Simulation summary

Formula; Symmetry; Case; Functional; Remark; Result
CuFeS2O8; C2/m; -; DFT-PBEsol; -; net moment 0.4 μB per atom
MgZn3O4; Pm; at 6 GPa; DFT-PBE; -; volume 12 Å³ per atom
NaYGe2O6; P4/mmm; -; HSE06@PBE; -; calculated smallest direct gap 3.685 eV
ZrS2; P42/nmc; -; GFN1-xTB (tight binding); -; energy relative to the P21/c structure 50.01 meV/atom
IrWO5; Amm2; +1% uniaxial strain along [010]; DFT (r2SCAN); -; "lattice constant a 3.758 Å; lattice constant b 3.959 Å; lattice constant c 12.31 Å; density 8.269 g/cm³; mean distance to the nearest neighbour 1.890 Å; shortest distance from O to its first shell of neighbours 1.780 Å"
LaMnZn2; P4/mmm; on the lattice of LaMnAu2; DFT-PBEsol; -; "density of states within about 0.2 eV of the Fermi level 0.827 states/eV per atom; mean Fermi velocity 3.307 10⁵ m/s; spin polarisation near the Fermi level -20.44 %; largest spin moment on one atom 3.541 μB"
KBiF4; R-3m; -; DFT-PBEsol; without LO-TO splitting; top optical phonon 422 cm⁻¹
CoNi3; P6_3/mmc; -; EAM (force field); -; volume 11 Å³ per atom